the aqueous conversion of [Fe(C2H3O2)(H2O)5]²⁺ (octahedral, sextet, ligand bound by 1 carboxyl O) to [Fe(C2H4O2)(OH)(H2O)4]²⁺ (octahedral, sextet, ligand bound by 1 carboxyl O, protonated at carboxyl O) (balanced by liquid water; ligand, in any protonation state: acetate) was studied in LC-ωPBE-D3(BJ)/SMD//B3LYP-D4 with no outer waters (remark: not checked against measurements), where its standard free energy change ΔG° at 25 °C equals -0.7 kJ/mol.